Computed values

| compound | space group | system | theory | calculated band gap Eg [eV] |
|---|---|---|---|---|
| monoclinic MoSr3O6 | C2/m | at 5 GPa | CAM-B3LYP | 6.85 |